First-principles data

According to DFT (PBEsol), bismuth substituting for hafnium in orthorhombic perovskite HfSrO₃ (space group Pnma, #62) (1 in every 8 substituted) (remark: doubtful) has a net spin moment of the cell of 0.107 μB and a largest spin moment on one atom of 0.017 μB.
At the r2SCAN meta-GGA level, ruthenium substituting for zinc in stannite ZnCu₂SiTe₄ (1 in every 5 substituted) shows a net spin moment of the cell of 2 μB and a largest spin moment on one atom of 1.379 μB.
According to mBJ, zinc substituting for boron in AgBGeO₄ (space group I4̄, #82) (1 in every 4 substituted) has a net spin moment of the cell of 1 μB and a largest spin moment on one atom of 0.165 μB.
At the DFT (PBEsol) level, neutral interstitial lithium in barium nickel oxide (Ba₄NiO₆) (space group R3̄c, #167) (simulation box of 44 atoms) shows a net spin moment of the cell of 1 μB and a largest spin moment on one atom of 0.627 μB.
At the TASK level, a neutral antimony-site vacancy in ScSbO₄ (space group P2₁/c, #14) (simulation box of 24 atoms) shows a net spin moment of the cell of 5 μB and a largest spin moment on one atom of 1.060 μB.
At the DFT (PBEsol) level, a neutral oxygen-site vacancy (site 5 of 8) in strontium titanium oxide (SrTi₂O₅) (space group C2, #5) (simulation box of 48 atoms) (remark: doubtful: the cell isn't fully relaxed) shows a net spin moment of the cell of 1.537 μB and a largest spin moment on one atom of 0.333 μB.
According to MS0, a neutral Ni-on-Mg antisite in Mg6NiO8 (space group Fm-3m) (30-atom cell) has a net spin moment of the cell of 2 μB and a largest spin moment on one atom of 1.686 μB.
At the rev-vdW-DF2 level, a neutral Mo vacancy (next to 6 Se) in Mo2Se3Te (space group R3m) (24-atom cell) (remark: doubtful: the moment doesn't fit the electron count, so bands are partly filled on this k-mesh) shows a net spin moment of the cell of 1.458 μB and a largest spin moment on one atom of 0.198 μB.
At the DFT-LDA level, tungsten substituting for indium in InSiTe₃ (space group P3̄1m, #162) (1 in every 6 substituted) (remark: doubtful: the moment doesn't fit the electron count, so bands are partly filled on this k-mesh) shows a net spin moment of the cell of 2.732 μB and a largest spin moment on one atom of 1.401 μB.
At the rVV10 level, a neutral N interstitial in ZrI3 (space group P-31m) (24-atom cell) shows a net spin moment of the cell of 1 μB and a largest spin moment on one atom of 0.252 μB.
According to mTASK, ruthenium substituting for vanadium in magnesium vanadium oxide (Mg₃V₂O₈) (space group Cmce, #64) (1 in every 4 substituted) has a net spin moment of the cell of 1 μB and a largest spin moment on one atom of 0.659 μB.
According to DFT-LDA, antimony substituting for selenium (site 7 of 7) in Zn₄Cd₄Se₇Te (space group P3m1, #156) (14.3% Sb-doped) (remark: doubtful) has a net spin moment of the cell of 0.080 μB and a largest spin moment on one atom of 0.027 μB.
At the optPBE-vdW level, arsenic substituting for selenium in magnesium copper gallium selenide (Mg₂CuGaSe₄) (space group I4̄2m, #121) (1 in every 20 substituted) shows a net spin moment of the cell of 0.960 μB and a largest spin moment on one atom of 0.191 μB.
According to DFT (PBEsol), rubidium substituting for barium in barium lanthanum iron oxide (Ba₂LaFeO₆) (space group Fm3̄m, #225) (1 in every 8 substituted) (remark: not the ground state) has a net spin moment of the cell of 13 μB and a largest spin moment on one atom of 2.288 μB.
According to MS1, S substituting for Cl (site 1 of 3) in CsAlCl4 (space group Pnma) (1 in 32) has a net spin moment of the cell of 1.006 μB and a largest spin moment on one atom of 0.523 μB.
At the optB88-vdW level, a neutral Sr vacancy in LiSr4B3N6 (space group Im-3m) (28-atom cell) (remark: doubtful: the moment doesn't fit the electron count, so bands are partly filled on this k-mesh) shows a net spin moment of the cell of 1.332 μB and a largest spin moment on one atom of 0.088 μB.
According to r2SCAN meta-GGA, tantalum substituting for calcium in brownmillerite Al₂Ca₂O₅ (1 in every 8 substituted) has a net spin moment of the cell of 1 μB and a largest spin moment on one atom of 0.412 μB.
According to DFT (PBEsol), arsenic substituting for tellurium in RbCsTeSe (space group P3m1, #156) (1 in every 9 substituted) (remark: doubtful: the moment doesn't fit the electron count, so bands are partly filled on this k-mesh) has a net spin moment of the cell of 1.192 μB and a largest spin moment on one atom of 0.360 μB.
According to r2SCAN meta-GGA, a neutral antimony-site vacancy (site 1 of 4) in AlIn₂PSb₂ (space group P3m1, #156) (simulation box of 48 atoms) (remark: doubtful) has a net spin moment of the cell of 0.335 μB and a largest spin moment on one atom of 0.029 μB.
According to DFT (PBEsol), a neutral Na vacancy (3-fold site) in Na3MgHP2O8 (space group P-1) (45-atom cell) (remark: doubtful: the moment doesn't fit the electron count, so bands are partly filled on this k-mesh) has a net spin moment of the cell of 0.876 μB and a largest spin moment on one atom of 0.074 μB.
According to PBEsol+SOC, arsenic substituting for selenium in a sheet of Th₂S₂SeH₂ (1 in every 4 substituted) (remark: doubtful: the moment doesn't fit the electron count, so bands are partly filled on this k-mesh) has a net spin moment of the cell of 0.796 μB, a largest spin moment on one atom of 0.142 μB and a largest orbital moment on one atom, in size of 0.021 μB.
According to HSE06 hybrid DFT, GaIn₇GeP₇ (space group P1, #1) (well-separated dopants) (remark: doubtful) has a net spin moment of the cell of 0.500 μB and a largest spin moment on one atom of 0.076 μB.
According to vdW-DF2, titanium substituting for copper in chalcopyrite AlCuSe₂ (1 in every 10 substituted) (remark: doubtful: the moment doesn't fit the electron count, so bands are partly filled on this k-mesh) has a net spin moment of the cell of 2.75 μB and a largest spin moment on one atom of 1.660 μB.
According to DFT (PBEsol), Zn substituting for Ag in RbAg2PS2Se2 (space group C2) (1 in 8) (remark: doubtful: the moment doesn't fit the electron count, so bands are partly filled on this k-mesh) has a net spin moment of the cell of 0.833 μB and a largest spin moment on one atom of 0.172 μB.
According to r2SCAN meta-GGA, vanadium substituting for titanium in tetragonal TiPbO₃ (space group P4mm, #99) (25% V-doped) has a net spin moment of the cell of 1 μB.
At the DFT (PBEsol) level, strontium substituting for indium in thortveitite-type In₂Ge₂O₇ (space group C2/m, #12) (1 in every 6 substituted) shows a net spin moment of the cell of 1 μB and a largest spin moment on one atom of 0.159 μB.
At the DFT (PBEsol) level, arsenic substituting for tellurium (site 2 of 2) in ordered Ba₀.₅Sr₀.₅Te (space group R3m, #160) (1 in every 14 substituted) (remark: doubtful: the moment doesn't fit the electron count, so bands are partly filled on this k-mesh) shows a net spin moment of the cell of 0.754 μB and a largest spin moment on one atom of 0.408 μB.
According to r2SCAN meta-GGA, Ba substituting for K in K2B2S7 (space group P-1) (1 in 8) has a net spin moment of the cell of 1 μB and a largest spin moment on one atom of 0.241 μB.
At the BLYP level, Cd substituting for Si in Si2N2O (space group Cmc21) (1 in 16) shows a net spin moment of the cell of 2 μB and a largest spin moment on one atom of 0.630 μB.
At the r2SCAN meta-GGA level, a neutral titanium-site vacancy (site 1 of 3) in Ti₃GeO₈ (space group P2, #3) (simulation box of 24 atoms) shows a net spin moment of the cell of 4 μB and a largest spin moment on one atom of 0.730 μB.
At the r²SCAN-L level, Pb substituting for Ba in Ba2ZnReO6 (space group Fm-3m) (1 in 8) shows a net spin moment of the cell of 4 μB and a largest spin moment on one atom of 0.745 μB.
At the HSE06 hybrid DFT level, bromine substituting for boron in tau-Al₃Co₂₀B₆ (1 in every 6 substituted) (remark: doubtful) shows a net spin moment of the cell of 27.3 μB.